Calculated properties

C12H14N2NiO4 (10-1) (space group C2/c, monoclinic), top layer half a layer of H, then 0.5 H (out of C2H), half a layer of H, half a layer of N, half a layer of C, half a layer of CH, half a layer of H, half a layer of H, H, H, half a layer of CH, half a layer of C, half a layer of N, half a layer of H, C2H0.5 (out of C2H), O, half a layer of H and O
functional: r²SCAN+rVV10
atom-projected moment m of the Ni atoms closest to the surface: 1.59 μB

O7SeTe2 (space group Pmn21, orthorhombic), Sb atom occupying a Te lattice site (Sb_Te), in equilibrium with the phases into which the crystal would decompose
functional: r²SCAN+rVV10 with HSE06 band edges
defect formation energy ΔH_D,q (q = +1, E_F = E_V): -0.60 eV
defect formation energy ΔH_D,q (q = -1, E_F = E_V): 2.96 eV

CrCsF6H2 (space group C2/c, monoclinic)
functional: r²SCAN+U+rVV10
electron affinity E_EA of the free-standing monolayer: 4.03 eV
net magnetisation M of the isolated layer: 3 μB per formula unit
layer thickness d (between outermost atomic centres): 3.07 Å
bulk interlayer spacing: 4.68 Å
closest atomic contact between neighboring layers: 2.50 Å

F12NiSb2 (space group P-1, triclinic)
functional: r²SCAN+U+rVV10
energy cost of exfoliation per unit area (ΔE_exf): 18.4 meV Å⁻²
layer exfoliation energy (ΔE_exf): 29 meV atom⁻¹
ionization potential of the 2D sheet: 10.74 eV

Al4Bi2O9 (space group Pbam, orthorhombic), Sn atom occupying a Bi lattice site (Sn_Bi)
functional: r²SCAN with HSE06 band edges
N_unpaired (q = +1): 0.00
N_unpaired (q = 0): 1
N_unpaired (q = -1): 0.00

F12RaSb2 (space group C2, monoclinic)
functional: r²SCAN+rVV10
electron affinity E_EA of the free-standing monolayer: 5.09 eV
layer thickness d (between outermost atomic centres): 8.12 Å
bulk interlayer spacing: 9.58 Å
closest atomic contact between neighboring layers: 2.79 Å

Al2O6W (110) (space group P42/mnm, tetragonal), top layer O (out of 3 O), then 2 O (out of 3 O) and Al4W2O6, from the bulk band edges
functional: HSE06
VBM depth below vacuum: 8.78 eV

Ir4La5Sn10 (100) (space group P4/mbm, tetragonal), top layer half a layer of LaSn2, then Ir, Sn, La, Sn, Sn, La, Sn, Ir, Ir, Sn, La, Sn, Sn, La, Sn, Ir, LaSn2 and Ir
functional: r²SCAN
electron work function: 3.88 eV